| compound | case | functional | remark | result |
|---|---|---|---|---|
| a free-standing (110) film of 3 cation layers cut from tetragonal (P42/nmc) HfO2 | indexed on a 3.6 × 3.6 × 5.2 Å cell, bare | one-shot HSE06 on r²SCAN+rVV10 orbitals and geometries | not checked against measurements; the film left that phase as it relaxed, and what it became depends on the search; the k-mesh can miss a band edge | average ionization potential of the two surfaces 8.37 eV; electron affinity averaged over both surfaces 2.52 eV; computed VBM–CBM gap (counting any surface states) 5.85 eV |
| freestanding Hf0.5Zr0.5O2 membrane with (001) faces and 6 cation layers, derived from the centrosymmetric Pbcn polymorph | indexed with a = 5.0 Å, b = 5.7 Å, c = 5.2 Å, alternating Hf/Zr layers, coverage of 1 H2O per 28 Å² surface cell on each side | HSE06 on r²SCAN+rVV10 geometries | not checked against measurements; sensitive to the arrangement of H; the k-mesh can miss a band edge | average ionization potential of the two surfaces 7.24 eV; electron affinity averaged over both surfaces 1.45 eV; computed VBM–CBM gap (counting any surface states) 5.79 eV |
| unsupported 8-cation-layer (011) slab cleaved from ferroelectric o-ZrO2 (Pca21) | polar c axis, -1.5% in-plane biaxial strain, 1 OH⁻ on the P+ face and 1 H⁺ on the P− face per 37 Å² | r²SCAN+rVV10 | not checked against measurements; sensitive to the arrangement of H; the k-mesh can miss a band edge | ionisation energy of the positively polarised face 6.87 eV; ionization potential of the negatively polarized surface 5.99 eV; electron affinity (positive polarization face) 2.89 eV; electron affinity (negative polarization face) 2.01 eV; computed VBM–CBM gap (counting any surface states) 3.98 eV |